First-principles data

1. Ti(OiPr)4 adsorbed on bare Ru(0001), molecularly adsorbed at 0.63 per nm²: rev-vdW-DF2 shortest bond from adsorbate O to surface Ru 2.15 Å
2. BCl₃ + HI → BCl₂I + HCl (gas-phase protonolysis): ωB97X-D3(BJ) B-Cl distance (reacting bond in the first reactant) 1.74 Å, B-Cl Mayer bond order (reacting bond in the first reactant) 1.33, Hirshfeld charge on the B in the first reactant 0.16 e, H-I distance (reacting bond in the second reactant) 1.61 Å, H-I Mayer bond order (reacting bond in the second reactant) 0.99
3. gaseous GeH3(SiMe3), name: (trimethylsilyl)germane: ωB97M-V without VV10//ωB97X-D3(BJ) dipole moment 1.53 D
4. amorphous SiO₂ with 4.1 OH/nm², reaction O-H* + CCTBA → O-Co2(CO)6(C6H10·H)* (CCTBA = dicobalt hexacarbonyl tert-butylacetylene), surface cell area 1.45 nm²: ωB97M-V//r²SCAN+rVV10 (remark: r2SCAN+rVV10 missed its lab check on barriers; its electronic state is in doubt; one patch of a glass that a learned potential made; the adsorbed and transition states count from slightly different forms of the surface; the reference surface relaxed to a lower form; the slab has a lower form) activation barrier (from the adsorbed state) 1.25 eV
5. amorphous TiO₂ with 4.1 OH/nm², MoOF4 adsorbed, 1.46 nm² surface unit cell, gas-phase pressure of 10 Pa: transition-state theory on optB88-vdW//r²SCAN+rVV10 (remark: not checked against measurements; one patch of a glass that a learned potential made) log10 of the equilibrium fractional coverage by the intact molecule, ignoring reactions (250 °C) -2.6
6. gaseous ZrCpCl2⁺, singlet, cation of: dichloro(cyclopentadienyl)zirconium: ωB97X-D3(BJ) zero-point energy 2.392 eV
7. cod adlayer on Rh(211), 1.78 nm² cell, cod: 1,5-cyclooctadiene: rev-vdW-DF2 work function (0.6 per nm²) 4.51 eV, mean Bader charge per adsorbate (0.6 per nm²) -0.02 e, work function (1.1 per nm²) 4.10 eV, mean Bader charge per adsorbate (1.1 per nm²) -0.09 e, work function (1.7 per nm²) 3.78 eV, mean Bader charge per adsorbate (1.7 per nm²) -0.16 e
8. bare Pt(111) vs. a-SiO₂ (4.1 OH/nm²), initial uptake of MoCl5 after the inhibitor trimethoxy(propyl)silane (100 Pa; a layer with a one-molecule gap in each cell wherever it stays), precursor pressure at the surface 10 Pa: transition-state theory on rev-vdW-DF2//r²SCAN+rVV10 (no better than guessing on published processes) (remark: this method missed its lab check on sticking probabilities; first steps on ideal surfaces, not a film's selectivity; one patch of a glass that a learned potential made; the limits are for a further step that takes 1 s or no time; the slab has a lower form; this approach missed its lab check on selectivity; uptake on Pt(111) is rough; uptake on SiO2 may be too low) lower limit of log10 of the uptake rate on Pt(111) over that on SiO2 (550 °C) 0.3, upper limit of log10 of the uptake rate on Pt(111) over that on SiO2 (550 °C) 2.8
9. low-density a-InGaZnO₄ model with ρ = 5.24 g·cm⁻³, Zn atom (bonded to 4 O; 2.44 Å from the defect) at an O vacancy (charge +2; the missing O was bonded to 1 In, 1 Ga and 1 Zn; nearest metals Ga at 2.1 Å, In at 2.4 Å, Zn at 2.4 Å, Zn at 2.8 Å and In at 3.2 Å): r2SCAN (remark: such values missed their lab check; a learned potential made the glass) quadrupole coupling C_Q of ⁶⁷Zn 37.4 MHz, field-gradient asymmetry η 0.42
10. Al–ligand bond scission in adsorbed Al(CH₃CH(CH₂)CH₃)3Cl yielding surface-bound Al(CH₃CH(CH₂)CH₃)2Cl and CH₃CH(CH₂)CH₃ fragments on Al/Co-terminated CoAl(110): r²SCAN+rVV10//rev-vdW-DF2 (remark: this method puts whole depositions too far uphill; the slab's lower magnetic state isn't used) reaction energy (each species adsorbed separately) -1.22 eV
11. an O vacancy near the interface of HfO2 on Si(001), 1.0 Å into the amorphous HfO2 from interface 2, the lower (001) face of Si against HfO2, at a site bonded to 1 Hf + 1 Si: r2SCAN (remark: one site in one model; a lower structure may be missing; the same calculation in HSE06 missed its lab check) effective correlation energy U (charge +1) 0.15 eV
12. amorphous HfF4, ligand transfer F* + SiHCl(CH3)2 → Cl* + SiHF(CH3)2, which hands Cl to a top Hf atom (originally bonded to 6 F), 1.39 nm² cell: transition-state theory on HSE06-D3(BJ)//r²SCAN+rVV10 (remark: r2SCAN+rVV10 missed its lab check on barriers; one site of one small amorphous model) log10 of the rate of crossing the barrier in s⁻¹ (from the gas at 1 Torr, per free site, 150 °C) 2.0, log10 of the rate of crossing the barrier in s⁻¹ (from the gas at 1 Torr, per free site, 250 °C) 1.6, log10 of the rate of crossing the barrier in s⁻¹ (from the gas at 1 Torr, per free site, 350 °C) 1.4, log10 of the rate constant of crossing the barrier in s⁻¹ (from the adsorbed state, 150 °C) 5.3, log10 of the rate constant of crossing the barrier in s⁻¹ (from the adsorbed state, 250 °C) 6.7, log10 of the rate constant of crossing the barrier in s⁻¹ (from the adsorbed state, 350 °C) 7.6
13. gaseous La(iPr-fmd), name: (N,N'-diisopropylformamidinato)lanthanum: r²SCAN-D4//ωB97X-D3(BJ) (remark: not checked against measurements; a ground state's spin is unsure) vertical ionization energy 4.23 eV, adiabatic ionization energy (the cation is rearranged) 4.15 eV, vertical electron affinity 0.59 eV, adiabatic electron affinity 0.71 eV
14. CuAl2 (space group I4/mcm), free-standing 2.83 nm thick (110) film, 27 atomic layers, both faces Al-terminated and cut 0.77 Å above the next Cu layer, 300 K, current along [1-1-1]: RPBE on rescaled r²SCAN geometries (remark: not checked against measurements) ballistic conductance per width 32.4 G₀/nm, ballistic conductance per cross-sectional area 0.870 ×10¹⁵ S/m², ratio to the bulk's ballistic conductance per area 0.896, ratio to the bulk's conductivity (at the same constant relaxation time) 0.766
15. amorphous oxide with a metal composition of In:Ga:Zn = 1:3:2, Zn atom (bonded to 4 O; 2.54 Å from the defect) at interstitial H (charge -1; as a hydroxyl; nearest metals Ga at 2.4 Å, Zn at 2.5 Å, Zn at 2.5 Å, Zn at 2.7 Å and Ga at 2.7 Å): HSE06 on r²SCAN geometries (remark: such values missed their lab check; a learned potential made the glass; metals trap two of the electrons, and in HSE06 such forms are almost never as stable as charge +1; includes a lasting rearrangement of the glass) quadrupole coupling C_Q of ⁶⁷Zn 24.1 MHz
16. the gas-phase reaction GaEt3 + NH3 → GaEt2(NH2) + C2H6: r²SCAN-D4//PBE0-D3(BJ) (remark: not checked against measurements) reaction enthalpy at 298 K -73.7 kJ/mol
17. amorphous oxide with a metal composition of In:Ga:Zn = 2:2:1, O atom (bonded to 2 Ga and 1 Zn; to 1 In, 2 Ga and 1 Zn without the defect; 3.34 Å from the defect) at interstitial H (charge +1; as a hydroxyl; nearest metals Ga at 2.4 Å, Ga at 2.4 Å, In at 2.9 Å, In at 3.1 Å and Ga at 3.1 Å): r2SCAN (remark: such values missed their lab check; a learned potential made the glass) quadrupole coupling C_Q of ¹⁷O 4.47 MHz, field-gradient asymmetry η 0.44
18. SrF₂(s) (space group Fm-3m), etch reaction SrF2(s) + CH4(g) → SrF(CH3)(g) + HF(g): r²SCAN+rVV10 overall reaction energy per atom removed 7.44 eV
19. gaseous HfCl3⁻, singlet, anion of: hafnium trichloride: ωB97X-D3(BJ) Hirshfeld charge on the Hf atom -0.03 e, Hirshfeld charge on each Cl atom -0.33 e
20. H-passivated Si(100)-2×1 with each dimer atom bonded to one H, reaction Si-H* + TiI4 → Si-I* + TiHI3, surface cell area 1.18 nm²: rev-vdW-DF2//r²SCAN+rVV10 (remark: not checked against measurements) reaction energy (from the separated reactants to the adsorbed products) 0.22 eV, reaction energy (from the separated reactants to the separated products) 0.88 eV, desorption energy of the gaseous product 0.67 eV
21. gas-phase reaction [AlCl2(OAc)]2 → 2 AlCl2(OAc): ωB97M(2)//PBE0-D3(BJ) (remark: not checked against measurements) dissociation enthalpy at 298 K 141.9 kJ/mol
22. isolated neutral Zr–Os atom pair, lowest-energy state found, separate α and β spatial orbitals: scalar-relativistic r²SCAN net number of unpaired spins (0.35 Å apart) 0.00, net number of unpaired spins (0.4 Å apart) 2, net number of unpaired spins (0.45 Å apart) 2, net number of unpaired spins (0.5 Å apart) 2, net number of unpaired spins (0.6 Å apart) 2, net number of unpaired spins (0.7 Å apart) 2
23. Zr(NMe2)4 adsorbed on bare Ta(110), molecularly adsorbed at 0.81 per nm²: r²SCAN+rVV10 net Bader charge on the adsorbate -0.70 e, work function change on adsorption -1.84 eV
24. bare TiN(100), reaction RuCp2 → C10H9Ru* + H* (by C-H scission, with the H going to the surface's N; RuCp2 = bis(cyclopentadienyl)ruthenium) at a full inhibitor layer of aniline (bound by aniline → C6H6N* + ½ H2; 4.5 per nm²), less one molecule per cell,, 1.78 nm² cell: r²SCAN+rVV10 (remark: not checked against measurements) transition-state energy (relative to the separated reactants) 1.13 eV, activation barrier (from the adsorbed state) 2.49 eV, shift of the transition-state energy by the inhibitor (inhibited less uninhibited surface, each at its best site) 0.90 eV, reaction energy (from the separated reactants to the adsorbed products) 0.96 eV